Calculated properties

| crystal | symmetry | theory | result |
|---|---|---|---|
| Au3Bi2Ga2 | C2/m, no. 12 | DFT-r2SCAN | bare plasma frequency ω_pl 4.69 eV; rms Fermi velocity ⟨v_F²⟩^(1/2) 9.16 ×10⁵ m/s; interconnect figure of merit ρλ 21.6 ×10⁻¹⁶ Ω m²; lowest plasma frequency ω_p 3.90 eV; largest intraband plasma frequency 5.67 eV; product of resistivity and electron mean free path along the most favourable axis 15.5 ×10⁻¹⁶ Ω m² |
| GaMnPd3 | C2/c, no. 15 | DFT-r2SCAN | bare plasma frequency ω_pl 4.10 eV; rms Fermi velocity ⟨v_F²⟩^(1/2) 5.28 ×10⁵ m/s; interconnect figure of merit ρλ 16.4 ×10⁻¹⁶ Ω m²; lowest plasma frequency ω_p 3.50 eV; largest intraband plasma frequency 4.50 eV; product of resistivity and electron mean free path along the most favourable axis 13.9 ×10⁻¹⁶ Ω m² |
| CaHfZnSb3 | P21/m | r2SCAN+rVV10 | bare plasma frequency ω_pl 3.16 eV; rms Fermi velocity ⟨v_F²⟩^(1/2) 6.29 ×10⁵ m/s; interconnect figure of merit ρλ 32.2 ×10⁻¹⁶ Ω m²; lowest plasma frequency ω_p 2.13 eV; largest intraband plasma frequency 3.59 eV; product of resistivity and electron mean free path along the most favourable axis 24.5 ×10⁻¹⁶ Ω m² |
| HfCuAu | P4/mmm | DFT-r2SCAN | bare plasma frequency ω_pl 3.14 eV; rms Fermi velocity ⟨v_F²⟩^(1/2) 4.53 ×10⁵ m/s; interconnect figure of merit ρλ 24.7 ×10⁻¹⁶ Ω m²; lowest plasma frequency ω_p 2.46 eV; largest intraband plasma frequency 3.43 eV; product of resistivity and electron mean free path along the most favourable axis 20.9 ×10⁻¹⁶ Ω m² |
| Au6Sn2Sr | P4/mmm, no. 123 | DFT-r2SCAN | bare plasma frequency ω_pl 4.92 eV; rms Fermi velocity ⟨v_F²⟩^(1/2) 8.63 ×10⁵ m/s; interconnect figure of merit ρλ 18.2 ×10⁻¹⁶ Ω m²; lowest plasma frequency ω_p 4.35 eV; largest intraband plasma frequency 5.17 eV; product of resistivity and electron mean free path along the most favourable axis 16.6 ×10⁻¹⁶ Ω m² |
| Ga3La2MgPd4 | P-4m2, no. 115 | DFT-r2SCAN | bare plasma frequency ω_pl 4.39 eV; rms Fermi velocity ⟨v_F²⟩^(1/2) 4.87 ×10⁵ m/s; interconnect figure of merit ρλ 13.1 ×10⁻¹⁶ Ω m²; lowest plasma frequency ω_p 3.56 eV; largest intraband plasma frequency 4.75 eV; product of resistivity and electron mean free path along the most favourable axis 10.8 ×10⁻¹⁶ Ω m² |
| Al4La3Sn2 | C2/m, no. 12 | DFT-r2SCAN | bare plasma frequency ω_pl 3.09 eV; rms Fermi velocity ⟨v_F²⟩^(1/2) 5.40 ×10⁵ m/s; interconnect figure of merit ρλ 28.9 ×10⁻¹⁶ Ω m²; lowest plasma frequency ω_p 2.59 eV; largest intraband plasma frequency 3.38 eV; product of resistivity and electron mean free path along the most favourable axis 25.3 ×10⁻¹⁶ Ω m² |
| Ca5Sr | Amm2, no. 38 | DFT-r2SCAN | bare plasma frequency ω_pl 1.44 eV; rms Fermi velocity ⟨v_F²⟩^(1/2) 2.84 ×10⁵ m/s; interconnect figure of merit ρλ 74.2 ×10⁻¹⁶ Ω m²; lowest plasma frequency ω_p 1.26 eV; largest intraband plasma frequency 1.68 eV; product of resistivity and electron mean free path along the most favourable axis 55.8 ×10⁻¹⁶ Ω m² |
| FeIr2Ni | I4/mmm, no. 139 | DFT-r2SCAN | bare plasma frequency ω_pl 4.21 eV; rms Fermi velocity ⟨v_F²⟩^(1/2) 4.04 ×10⁵ m/s; interconnect figure of merit ρλ 12.5 ×10⁻¹⁶ Ω m²; lowest plasma frequency ω_p 3.50 eV; largest intraband plasma frequency 4.52 eV; product of resistivity and electron mean free path along the most favourable axis 11.2 ×10⁻¹⁶ Ω m² |
| Ca2Pt3AuGa4 | P-4m2 | DFT-r2SCAN | bare plasma frequency ω_pl 4.98 eV; rms Fermi velocity ⟨v_F²⟩^(1/2) 6.24 ×10⁵ m/s; interconnect figure of merit ρλ 13.0 ×10⁻¹⁶ Ω m²; lowest plasma frequency ω_p 3.73 eV; largest intraband plasma frequency 5.50 eV; product of resistivity and electron mean free path along the most favourable axis 10.5 ×10⁻¹⁶ Ω m² |
| Mg2AgGe | P4/mmm | DFT-r2SCAN | bare plasma frequency ω_pl 8.11 eV; rms Fermi velocity ⟨v_F²⟩^(1/2) 12.9 ×10⁵ m/s; interconnect figure of merit ρλ 10.2 ×10⁻¹⁶ Ω m²; lowest plasma frequency ω_p 6.82 eV; largest intraband plasma frequency 8.69 eV; product of resistivity and electron mean free path along the most favourable axis 9.09 ×10⁻¹⁶ Ω m² |
| Nb3Ni2 | I4/mmm | DFT-r2SCAN | bare plasma frequency ω_pl 4.87 eV; rms Fermi velocity ⟨v_F²⟩^(1/2) 4.07 ×10⁵ m/s; interconnect figure of merit ρλ 9.18 ×10⁻¹⁶ Ω m²; lowest plasma frequency ω_p 3.45 eV; largest intraband plasma frequency 5.44 eV; product of resistivity and electron mean free path along the most favourable axis 7.31 ×10⁻¹⁶ Ω m² |
| Al3Ge2IrMg3 | P-62m, no. 189 | DFT-r2SCAN | bare plasma frequency ω_pl 5.25 eV; rms Fermi velocity ⟨v_F²⟩^(1/2) 6.69 ×10⁵ m/s; interconnect figure of merit ρλ 12.8 ×10⁻¹⁶ Ω m²; lowest plasma frequency ω_p 5.07 eV; largest intraband plasma frequency 5.60 eV; product of resistivity and electron mean free path along the most favourable axis 11.8 ×10⁻¹⁶ Ω m² |
| Cu5La2Si3 | Ibam, no. 72 | DFT-r2SCAN | bare plasma frequency ω_pl 3.33 eV; rms Fermi velocity ⟨v_F²⟩^(1/2) 3.78 ×10⁵ m/s; interconnect figure of merit ρλ 18.6 ×10⁻¹⁶ Ω m²; lowest plasma frequency ω_p 3.24 eV; largest intraband plasma frequency 3.45 eV; product of resistivity and electron mean free path along the most favourable axis 17.8 ×10⁻¹⁶ Ω m² |
| HfSc4Zn5 | P4/mmm, no. 123 | DFT-r2SCAN | bare plasma frequency ω_pl 3.44 eV; rms Fermi velocity ⟨v_F²⟩^(1/2) 3.44 ×10⁵ m/s; interconnect figure of merit ρλ 16.0 ×10⁻¹⁶ Ω m²; lowest plasma frequency ω_p 2.50 eV; largest intraband plasma frequency 3.82 eV; product of resistivity and electron mean free path along the most favourable axis 12.9 ×10⁻¹⁶ Ω m² |
| Mg2Pd5Sb | Pbam, no. 55 | DFT-r2SCAN | bare plasma frequency ω_pl 3.57 eV; rms Fermi velocity ⟨v_F²⟩^(1/2) 4.38 ×10⁵ m/s; interconnect figure of merit ρλ 18.7 ×10⁻¹⁶ Ω m²; lowest plasma frequency ω_p 3.22 eV; largest intraband plasma frequency 3.84 eV; product of resistivity and electron mean free path along the most favourable axis 16.2 ×10⁻¹⁶ Ω m² |
| AgCu4Mg5 | P4/mmm, no. 123 | DFT-r2SCAN | bare plasma frequency ω_pl 7.99 eV; rms Fermi velocity ⟨v_F²⟩^(1/2) 11.8 ×10⁵ m/s; interconnect figure of merit ρλ 9.38 ×10⁻¹⁶ Ω m²; lowest plasma frequency ω_p 7.76 eV; largest intraband plasma frequency 8.11 eV; product of resistivity and electron mean free path along the most favourable axis 8.93 ×10⁻¹⁶ Ω m² |
| IrMoRh2 | Amm2, no. 38 | DFT-r2SCAN | bare plasma frequency ω_pl 4.80 eV; rms Fermi velocity ⟨v_F²⟩^(1/2) 4.16 ×10⁵ m/s; interconnect figure of merit ρλ 9.61 ×10⁻¹⁶ Ω m²; lowest plasma frequency ω_p 4.68 eV; largest intraband plasma frequency 4.98 eV; product of resistivity and electron mean free path along the most favourable axis 9.30 ×10⁻¹⁶ Ω m² |
| Fe2GeTa | Fm-3m, no. 225 | DFT-r2SCAN | bare plasma frequency ω_pl 3.69 eV; rms Fermi velocity ⟨v_F²⟩^(1/2) 5.08 ×10⁵ m/s; interconnect figure of merit ρλ 19.5 ×10⁻¹⁶ Ω m² |
| AuCaGaSr | Amm2, no. 38 | DFT-r2SCAN | bare plasma frequency ω_pl 4.07 eV; rms Fermi velocity ⟨v_F²⟩^(1/2) 4.72 ×10⁵ m/s; interconnect figure of merit ρλ 15.8 ×10⁻¹⁶ Ω m²; lowest plasma frequency ω_p 2.57 eV; largest intraband plasma frequency 5.09 eV; product of resistivity and electron mean free path along the most favourable axis 10.5 ×10⁻¹⁶ Ω m² |
| BPd2Pt | Imm2, no. 44 | DFT-r2SCAN | bare plasma frequency ω_pl 5.55 eV; rms Fermi velocity ⟨v_F²⟩^(1/2) 6.55 ×10⁵ m/s; interconnect figure of merit ρλ 11.2 ×10⁻¹⁶ Ω m²; lowest plasma frequency ω_p 5.01 eV; largest intraband plasma frequency 6.18 eV; product of resistivity and electron mean free path along the most favourable axis 9.60 ×10⁻¹⁶ Ω m² |
| AlFe4Pt5 | P4/mmm, no. 123 | DFT-r2SCAN | bare plasma frequency ω_pl 5.99 eV; rms Fermi velocity ⟨v_F²⟩^(1/2) 6.28 ×10⁵ m/s; interconnect figure of merit ρλ 10.4 ×10⁻¹⁶ Ω m²; lowest plasma frequency ω_p 5.71 eV; largest intraband plasma frequency 6.12 eV; product of resistivity and electron mean free path along the most favourable axis 9.11 ×10⁻¹⁶ Ω m² |
| Mn6Si6Zr | P6/mmm, no. 191 | DFT-r2SCAN | bare plasma frequency ω_pl 1.78 eV; rms Fermi velocity ⟨v_F²⟩^(1/2) 2.70 ×10⁵ m/s; interconnect figure of merit ρλ 44.0 ×10⁻¹⁶ Ω m²; lowest plasma frequency ω_p 1.64 eV; largest intraband plasma frequency 2.02 eV; product of resistivity and electron mean free path along the most favourable axis 37.4 ×10⁻¹⁶ Ω m² |
| GaPt3 | I4/mcm, no. 140 | DFT-r2SCAN | bare plasma frequency ω_pl 3.96 eV; rms Fermi velocity ⟨v_F²⟩^(1/2) 4.06 ×10⁵ m/s; interconnect figure of merit ρλ 13.4 ×10⁻¹⁶ Ω m²; lowest plasma frequency ω_p 3.67 eV; largest intraband plasma frequency 4.10 eV; product of resistivity and electron mean free path along the most favourable axis 12.4 ×10⁻¹⁶ Ω m² |
| Cr2Mn4Zn3N3 | C2/c | DFT-r2SCAN | bare plasma frequency ω_pl 1.43 eV; rms Fermi velocity ⟨v_F²⟩^(1/2) 1.75 ×10⁵ m/s; interconnect figure of merit ρλ 48.0 ×10⁻¹⁶ Ω m²; lowest plasma frequency ω_p 1.09 eV; largest intraband plasma frequency 1.70 eV; product of resistivity and electron mean free path along the most favourable axis 38.1 ×10⁻¹⁶ Ω m² |
| Ca2Cu4MgSi3 | P-4m2, no. 115 | DFT-r2SCAN | bare plasma frequency ω_pl 5.19 eV; rms Fermi velocity ⟨v_F²⟩^(1/2) 6.74 ×10⁵ m/s; interconnect figure of merit ρλ 13.1 ×10⁻¹⁶ Ω m²; lowest plasma frequency ω_p 5.14 eV; largest intraband plasma frequency 5.29 eV; product of resistivity and electron mean free path along the most favourable axis 13.0 ×10⁻¹⁶ Ω m² |
| AsSe3Te4Y8 | R-3m, no. 166 | r2SCAN+rVV10 | bare plasma frequency ω_pl 3.09 eV; rms Fermi velocity ⟨v_F²⟩^(1/2) 5.00 ×10⁵ m/s; interconnect figure of merit ρλ 28.8 ×10⁻¹⁶ Ω m²; lowest plasma frequency ω_p 2.28 eV; largest intraband plasma frequency 3.43 eV; product of resistivity and electron mean free path along the most favourable axis 23.9 ×10⁻¹⁶ Ω m² |
| Ac3N6V2 | I4/mmm, no. 139 | DFT-r2SCAN | bare plasma frequency ω_pl 2.52 eV; rms Fermi velocity ⟨v_F²⟩^(1/2) 3.90 ×10⁵ m/s; interconnect figure of merit ρλ 35.3 ×10⁻¹⁶ Ω m²; lowest plasma frequency ω_p 0.45 eV; largest intraband plasma frequency 3.06 eV; product of resistivity and electron mean free path along the most favourable axis 24.1 ×10⁻¹⁶ Ω m² |
| Y2Ta4Zn3N3 | C2/c | DFT-r2SCAN | bare plasma frequency ω_pl 2.14 eV; rms Fermi velocity ⟨v_F²⟩^(1/2) 2.41 ×10⁵ m/s; interconnect figure of merit ρλ 27.9 ×10⁻¹⁶ Ω m²; lowest plasma frequency ω_p 2.06 eV; largest intraband plasma frequency 2.25 eV; product of resistivity and electron mean free path along the most favourable axis 25.8 ×10⁻¹⁶ Ω m² |
| Ga3RhSr3 | C2/m, no. 12 | DFT-r2SCAN | bare plasma frequency ω_pl 2.33 eV; rms Fermi velocity ⟨v_F²⟩^(1/2) 2.76 ×10⁵ m/s; interconnect figure of merit ρλ 26.8 ×10⁻¹⁶ Ω m²; lowest plasma frequency ω_p 1.43 eV; largest intraband plasma frequency 3.04 eV; product of resistivity and electron mean free path along the most favourable axis 16.4 ×10⁻¹⁶ Ω m² |
| Al3MgSc12 | P4/mmm, no. 123 | DFT-r2SCAN | bare plasma frequency ω_pl 2.51 eV; rms Fermi velocity ⟨v_F²⟩^(1/2) 2.60 ×10⁵ m/s; interconnect figure of merit ρλ 22.4 ×10⁻¹⁶ Ω m²; lowest plasma frequency ω_p 2.08 eV; largest intraband plasma frequency 2.70 eV; product of resistivity and electron mean free path along the most favourable axis 19.1 ×10⁻¹⁶ Ω m² |
| B4TaV | Immm, no. 71 | DFT-r2SCAN | bare plasma frequency ω_pl 4.72 eV; rms Fermi velocity ⟨v_F²⟩^(1/2) 5.39 ×10⁵ m/s; interconnect figure of merit ρλ 12.7 ×10⁻¹⁶ Ω m²; lowest plasma frequency ω_p 4.27 eV; largest intraband plasma frequency 5.06 eV; product of resistivity and electron mean free path along the most favourable axis 11.3 ×10⁻¹⁶ Ω m² |